Computed values

RPBE predicts that orthorhombic TaTiSi₂ (space group Pmm2) has a mean density of states in a window of roughly ±0.2 eV centred on EF of 0.548 states/eV per atom and an average electron speed at the Fermi level of 4.985 10⁵ m/s. PBEsol gives rhombohedral Sn₂ZnMgO₆ (space group R3) (remark: without LO-TO splitting) a highest Γ-point phonon frequency of 610 cm⁻¹. PBE0 gives monoclinic In₃BN₄ (space group Pm) a theoretical energy band gap of 1.79 eV. Measurements on HgCl (I4/mmm) find a band gap of 3.5 eV. HSE06 predicts that calomel (mercurous chloride) has a theoretical energy band gap of 3.32 eV.